Calculated properties

Calculations on Cl on O's site in alpha-Al2O3 (R-3c) with HSE06 (remark: the host may rearrange around Cl_O(-1)) yield a total magnetic moment in charge state -1 of 0 μ_B.
With HSE06, we obtain for the (Mg_Ga–B_Ga) defect complex in alpha-GaN a total magnetic moment in charge state 0 of 1 μ_B and a total magnetic moment in charge state -1 of 0 μ_B.